## ordered AlP0.6As0.4 (space group Cm), neutral As vacancy (site 2 of 2), 30-site supercell
PBEsol results
remark: doubtful
cell spin magnetic moment: 0.323 μB
highest spin magnetic moment among all atomic sites: 0.024 μB

## beta-GaN, neutral Ga vacancy, 32-site supercell
r2SCAN+D4 results
cell spin magnetic moment: 3 μB
highest spin magnetic moment among all atomic sites: 0.503 μB

## Ge2Si (space group Pm), neutral Si vacancy (site 4 of 4), 24-site supercell
PBE results
remark: doubtful
cell spin magnetic moment: 0.140 μB
highest spin magnetic moment among all atomic sites: 0.009 μB

## ZnCaF4 (space group I4_1/a), neutral F vacancy, 24-site supercell
PBE results
cell spin magnetic moment: 1 μB
highest spin magnetic moment among all atomic sites: 0.105 μB

## HfSe2, Br incorporated on the Se sublattice in a sheet, with 7.14% bromine
PBEsol results
remark: doubtful
cell spin magnetic moment: 0.497 μB
highest spin magnetic moment among all atomic sites: 0.038 μB

## ScInGaN3 (space group Imm2), neutral Ga vacancy, under -2.4% of biaxial strain in the (001) plane ({001} on the underlying tetragonal axes), 30-atom cell
PBEsol results
cell spin magnetic moment: 2.999 μB
highest spin magnetic moment among all atomic sites: 0.475 μB

## LiOH, neutral Li vacancy in a sheet, 24-site supercell
PBE results
cell spin magnetic moment: 1 μB

## Pb2ClI3 (space group P3m1), neutral I vacancy (site 4 of 6), 36-atom cell
LDA results
remark: doubtful: the moment doesn't fit the electron count, so bands are partly filled on this k-mesh
cell spin magnetic moment: 0.556 μB
highest spin magnetic moment among all atomic sites: 0.081 μB

## GeSSe (space group P3m1), neutral S vacancy (site 2 of 2), 24-atom cell
LDA results
cell spin magnetic moment: 0.000 μB
highest spin magnetic moment among all atomic sites: 0.000 μB

## ordered AlP0.25As0.25Sb0.5 (space group P1), neutral Sb vacancy (site 2 of 2), 32-site supercell
PBEsol results
remark: doubtful
cell spin magnetic moment: 0.179 μB
highest spin magnetic moment among all atomic sites: 0.012 μB

## MoSeTe (space group P-6m2), neutral Mo vacancy (next to 6 Se), 24-site supercell
RPBE results
remark: doubtful: the moment doesn't fit the electron count, so bands are partly filled on this k-mesh
cell spin magnetic moment: 1.864 μB
highest spin magnetic moment among all atomic sites: 0.297 μB

## rhombohedral Ca3SiO5 (space group R3m), As incorporated on the O sublattice (site 1 of 9), 1 of 15 replaced
r2SCAN results
cell spin magnetic moment: 1 μB
highest spin magnetic moment among all atomic sites: 0.363 μB

## ordered Mg0.5Zn0.5SiN2 (space group Pc), neutral N vacancy (site 4 of 4), 32-site supercell
PBE results
cell spin magnetic moment: 0.999 μB
highest spin magnetic moment among all atomic sites: 0.159 μB

## InAlO3 (space group P63/mmc), neutral Al vacancy, 30-atom cell
r2SCAN results
cell spin magnetic moment: 3 μB
highest spin magnetic moment among all atomic sites: 0.551 μB

## C (space group Fd-3m), neutral H interstitial, 54-atom cell
PBE results
remark: doubtful
cell spin magnetic moment: 0.926 μB

## Li16Nb2N8O (space group R-3), neutral Li vacancy (next to 5 Li, 3 N and 1 O), 27-atom cell
PBE results
cell spin magnetic moment: 0.998 μB
highest spin magnetic moment among all atomic sites: 0.123 μB

## LiBGeO4 (space group I-4), neutral B vacancy, 35-site supercell
PBE results
cell spin magnetic moment: 2.999 μB
highest spin magnetic moment among all atomic sites: 0.541 μB

## Zr3GeO8 (space group I-42m), Y incorporated on the Zr sublattice (8-fold site), 1 of 6 replaced
PBE results
remark: doubtful
cell spin magnetic moment: 0.160 μB
highest spin magnetic moment among all atomic sites: 0.037 μB

## Cu2Na2TeO6 (space group C2/m), Ta incorporated on the Te sublattice, 1 of 4 replaced
r2SCAN results
cell spin magnetic moment: 1 μB
highest spin magnetic moment among all atomic sites: 0.649 μB

## LiNbO3-type TiZnO3, Al incorporated on the Zn sublattice, with 12.5% aluminum
PBEsol results
cell spin magnetic moment: 1 μB
highest spin magnetic moment among all atomic sites: 0.149 μB

## cristobalite SiO2 (space group P4_12_12), neutral Si vacancy, 24-site supercell
PW91 results
cell spin magnetic moment: 4 μB
highest spin magnetic moment among all atomic sites: 0.864 μB

## ordered InSe0.5S0.5 (space group P-6m2), Zn incorporated on the In sublattice (next to 1 In and 3 Se), 1 of 16 replaced
PBE+D3(BJ) results
remark: doubtful: the moment doesn't fit the electron count, so bands are partly filled on this k-mesh
cell spin magnetic moment: 0.555 μB
highest spin magnetic moment among all atomic sites: 0.022 μB

## ordered KCl0.75Br0.25 (space group R-3m), Te incorporated on the Br sublattice, 1 of 4 replaced
r2SCAN+D3(BJ)-ATM results
cell spin magnetic moment: 1 μB
highest spin magnetic moment among all atomic sites: 0.625 μB

## 4H-MnBaO3 (space group P6_3/mmc), neutral Mn vacancy, 40-site supercell
PBEsol results
remark: not the ground state
cell spin magnetic moment: 17 μB
highest spin magnetic moment among all atomic sites: 2.108 μB

## ordered Mg0.5Zn0.5O (space group P3m1), neutral Mg vacancy (site 2 of 3), 36-site supercell
LDA results
remark: doubtful: the moment doesn't fit the electron count, so bands are partly filled on this k-mesh
cell spin magnetic moment: 1.75 μB
highest spin magnetic moment among all atomic sites: 0.353 μB

## Ti2AlCuO6 (space group R3), neutral Li interstitial defect, 40-site supercell
AM05 results
cell spin magnetic moment: 1 μB
highest spin magnetic moment among all atomic sites: 0.206 μB

## ordered Sn0.25Si0.75 (space group Pmn2_1), neutral Sn vacancy, 32-site supercell
PBEsol results
remark: doubtful
cell spin magnetic moment: 0.405 μB
highest spin magnetic moment among all atomic sites: 0.089 μB

## SnC (space group P6_3mc), neutral Sn vacancy (site 1 of 2), 32-site supercell
PBEsol results
remark: doubtful
cell spin magnetic moment: 0.333 μB
highest spin magnetic moment among all atomic sites: 0.061 μB

## marcasite-type RuSb2 (space group Pnnm), neutral Ru-on-Sb antisite, under +0.8% of biaxial strain in the (001) plane, 24-atom cell
PBE results
cell spin magnetic moment: 1.011 μB
highest spin magnetic moment among all atomic sites: 0.565 μB

## VSe2, Nb incorporated on the vanadium sublattice in a sheet, +1.5% in-plane biaxial strain, 25% Nb doping
RPBE results
remark: not the ground state; doubtful
cell spin magnetic moment: 2.745 μB
highest spin magnetic moment among all atomic sites: 0.883 μB

## MnS (space group I-4m2), neutral Mn vacancy, +2% biaxial strain in the (001) plane, 32-atom supercell
PBE results
remark: doubtful: the moment doesn't fit the electron count, so bands are partly filled on this k-mesh
cell spin magnetic moment: 3.407 μB
highest spin magnetic moment among all atomic sites: 4.031 μB

## ScGe2SbTe5 (space group P3m1), neutral Sb vacancy, 36-site supercell
r2SCAN+rVV10 results
remark: doubtful
cell spin magnetic moment: 0.975 μB